Computed values

hybrid DFT (HSE06) run on BeP2 (P42/ncm) finished: average volume per atom = 16.2 A^3/atom
DFT (r2SCAN) run on Re₆OsIr intermetallic (P6̄m2), (0001) slab finished: surface formation energy = 2.94 J/m2
r2SCAN+U run on Ni₄VO₄(PO₄)F₂ (Cc) finished: bulk modulus = 126 GPa
G0W0@PBEsol run on Mn₂Fe₃Ni₃ intermetallic (Pmm2) finished: G0W0/PBEsol hot-electron lifetime at 2 eV = 2.9 fs, hot-electron inelastic scattering length at 2 eV by G0W0 starting from PBEsol = 0.7 nm, hot-electron inelastic scattering length at 5 eV by G0W0 starting from PBEsol = 0.9 nm, G0W0/PBEsol hot-hole lifetime at 2 eV = 2.8 fs, inelastic mean free path λh for holes at 2 eV from one-shot GW with a PBEsol starting point = 0.4 nm, ratio of majority-spin to minority-spin electron inelastic mean free paths at 2 eV (G0W0 on PBEsol) = 30.1
r2SCAN+rVV10 run on LiBeSb (lithium beryllium antimonide) (R3m) finished: crystal density = 4.54 g/cc, E_hull (compound itself excluded from the hull) = 7 meV/atom, atomization energy per atom = 3.10 eV per atom
DFT (r2SCAN) run on Cs₂LiAsO₃ (P2₁/m) finished: formation enthalpy = -1.77 eV per atom
r2SCAN, from the Fermi surface run on ScHf₂TaC₄ (scandium hafnium tantalum carbide) (R3̄m) finished: average plasma frequency = 3.50 eV
r2SCAN, harmonic run on Sc₃ZnAl₇Ge (scandium zinc aluminum germanide) (Pmmm) finished: r2SCAN frequency of the lowest optical mode at Γ (negative values denote imaginary frequencies) = 93 cm⁻¹
r2SCAN+rVV10 run on InGa₂N₃ (indium gallium nitride) (Cmc2₁), temperature: 300 finished: lattice thermal conductivity along the c axis at 300 K (BTE, r2SCAN) = 71.25 W/m·K, relative increase in κph at T = 300 K with all elements monoisotopic (r²SCAN including dispersion forces) = 5.9 %
DFT (r2SCAN) run on KY₂CCl₂ (P6₃/mmc) finished: RMS Fermi velocity vF,rms = 4.85 10⁵ m/s, ωp (E ∥ a) = 3.45 eV, plasma energy along the b direction = 3.45 eV, plasma frequency ωp along c = 0.80 eV
anisotropic Eliashberg theory in r2SCAN run on LiMo3N4 (R3m) finished: anisotropic Migdal–Eliashberg critical temperature Tc calculated with r²SCAN = 9.0 K
HSE06+D3 run on Na2PtTe2 (Immm) finished: average volume per atom = 28.4 A^3/atom
strained cells' levels (r2SCAN, without spin-orbit coupling) run on ordered GeSe₀.₈₇₅S₀.₁₂₅ (P1̄) finished: deformation potential E_def of the valence band = 1.8 eV
DFT (r2SCAN) run on InGa₂AlBi₂Sb₂ (Fmm2), (112) slab finished: surface formation energy = 0.46 J/m2
r2SCANh run on Li2WO4 (C2) finished: magnetization M = 0.00 μB per atom
r2SCAN+rVV10 run on Pd₂PtP₄S₂ (P2₁/c) finished: computed band gap Eg = 0.94 eV